PBEsol+D3(BJ) gives the (11-20) surface plane of In2PSb (R3m, rhombohedral) (8.8 Å thick film) a theoretical smallest direct gap of 0.988 eV. LDA gives a neutral Se interstitial (Se_i) in SSeTi (P3m1, trigonal) (27-atom simulation cell) a density of states within about 0.4 eV of the Fermi level of 0.415 states/eV per atom. r2SCAN gives Al on the Ga site (AlGa) in BaGa2H2 (P-3m1, trigonal) (substituted fraction x = 1/12) a density of states within about 0.4 eV of the Fermi level of 0.054 states/eV per atom. PBE gives the (0 0 1) surface plane of S phase (Al2CuMg) (14.2 Å thick film) (remark: doubtful: it includes the strain energy of another functional's geometry) a surface energy of 1.4 J/m2.